Calculated properties

Ce-substituted Pbca HfO₂ (antipolar orthorhombic), Ce/(all cations) = 6.25%, clamped to the polar phase's (001) plane at +1% biaxial strain, in its own lowest orientation, one quasi-random Hf30Ce2O64 cell by r2SCAN+rVV10 → average AIM (Bader) charge of Ce 2.41 e, average AIM (Bader) charge of Hf 2.73 e, average AIM (Bader) charge of O -1.36 e